RbMgAsO4·6H2O (space group Pmn21) by HSE06+D3 -> magnetic moment per atom 0.00 μB/atom
Be15AgGe16P32 (space group P-4) by DFT-r2SCAN -> formation enthalpy -0.30 eV atom⁻¹
Cu11Sb3 (space group Amm2) by DFT-r2SCAN -> formation enthalpy 0.09 eV atom⁻¹
Ag2CaSe2 (space group P-3m1) by r2SCAN+rVV10 -> formation enthalpy -0.98 eV atom⁻¹
RhMn2Te6 (space group C2/m) by r2SCAN+rVV10 -> largest local moment 3.58 μ_B, net magnetization 0.30 T, absolute spin polarisation at the Fermi level 34 %, energetic preference for ferromagnetism over the lowest-lying alternative ordering 7 meV per magnetic atom
Zr5BaO11 (space group P21/c) by DFT-r2SCAN -> V/N 14.8 Å3/atom
Co2SbSe (space group P-6m2), (10-11) surface plane by r2SCAN+rVV10 -> surface energy per unit area 0.85 J m-2
InCs6As3 (space group P21/m) by DFT-r2SCAN -> shear elastic modulus 8 GPa, modulus of elasticity 20 GPa
orthorhombic lithium indium disulfide by r2SCAN+rVV10 -> ρ 3.42 g/cm³, energy relative to competing phases -47 meV atom⁻¹, cohesive energy of the solid 3.73 eV atom⁻¹; vs lab value: density 3.44 g/cm³ (single crystal, annealed, rose-coloured)
Sc6Ba5O14 (space group Cmc21) by DFT-r2SCAN -> shear elastic modulus 17 GPa, modulus of elasticity 48 GPa
AlCdAsTe (space group R3m) by DFT-r2SCAN -> high-frequency dielectric constant ε_∞ (r2SCAN) 8.65
Sc3UN4 (space group I4/mmm) by DFT-r2SCAN -> magnetic moment per atom 0.00 μB/atom
ε-iron monosilicide by r2SCAN+rVV10 (remark: the magnetic order is undecided) -> largest local moment 1.48 μ_B, net magnetization 0.00 T, absolute spin polarisation at the Fermi level 0.00 %, energetic preference for ferromagnetism over the lowest-lying alternative ordering -1 meV per magnetic atom; vs lab value: FeSi (phase not stated): saturation moment per atom 0.1 μB (5 K, disordered alloy, per Fe atom, magnetisation measurements)
BaTe2O6 (space group Cmcm), substitutional Cs on the Ba site (Cs_Ba) by the study of a defect (r2SCAN, against HSE06's band edges, with one trapped carrier's self-interaction removed) -> mid-gap defect formation energy in the most favourable chemical-potential limit 0.47 eV
Hf2ZrN2 (space group R-3m), (01-15) surface by r2SCAN+rVV10 -> surface energy per unit area 1.98 J m-2
PtNbSi (space group Pnma), (210) surface plane by DFT-r2SCAN (remark: on (210), with the saddle 0.57 eV below the gas) -> kinetic barrier to dissociative adsorption of H2O gas with the r2SCAN meta-GGA 0.00 eV
GaZr (space group Cmcm), (010) surface plane by DFT-r2SCAN -> surface energy per unit area 1.52 J m-2
ZrNbB2 (space group Amm2), (001) surface by DFT-r2SCAN -> meta-GGA (r2SCAN) adsorption energy for *H -1.02 eV
HfSr2O4 (space group P42/ncm), (100) surface plane by DFT-r2SCAN -> surface energy per unit area 1.13 J m-2
Hf3Ge2 (space group P4/mbm), (001) surface plane by DFT-r2SCAN (remark: on the Hf side of (001), next to Hf) -> E_FS(H2O dissociation, adjacent fragments, r²SCAN) -3.82 eV
CoFeCe (space group Imma), neutral Co monovacancy (V_Co), Co-rich chemical potentials by DFT-r2SCAN -> formation enthalpy 1.57 eV
melilite-type MgBa2Ge2O7 by r2SCAN+rVV10 -> degree of elongation of the equilibrium particle shape 1, flatness of the Wulff polyhedron 1.236, largest {hkl} Wulff area fraction 33 %, area-averaged γ of the equilibrium crystal shape (ECS) 1.10 J m-2, formation energy at a particle size of 5 nm -2.507 eV atom⁻¹, sphericity of the equilibrium crystal shape 0.95
Ta5W3 (space group P4/mmm) by DFT-r2SCAN -> bulk elastic modulus 240 GPa
Mn5Ga (space group C2/m), (31-2) surface by DFT-r2SCAN -> work function φ 4.38 eV
HfSbH (space group P-6m2) by HSE06 with spin-orbit coupling -> calculated band-gap energy 0.00 eV
CuGeAsS (space group Pca21) by r2SCAN+rVV10 -> calculated band-gap energy 0.37 eV
MnNbCl6 (space group P-31c) by r2SCAN+U+rVV10 -> formation enthalpy -1.53 eV atom⁻¹
Zr5HfN5 (space group C2/m), (201) surface plane by DFT-PBEsol -> work function φ 2.68 eV
CoPrB (space group P4/nmm), (001) surface plane by RPBE -> N adsorption energy (RPBE) -1.76 eV
RhMo3Ta4 (space group Pmmm) by r2SCAN, Reuss's bound at 300 K -> bulk modulus in the Reuss approximation at T = 300 K from the r2SCAN meta-GGA 239.5 GPa
Sn2Ni8CoS2 (space group I-4m2) by DFT-r2SCAN (remark: the magnetic order is undecided) -> magnetic moment per atom 0.00 μB/atom
Au2LaKSb2 (space group P-3m1), (0001) surface plane by DFT-r2SCAN -> meta-GGA (r2SCAN) adsorption energy for *H 0.50 eV